r2SCAN+SOC predicts that K$_2$CsSbF$_6$ (R3) has a spin splitting of the valence band of 2 meV and a SOC-induced conduction-band spin splitting of 0.00 meV.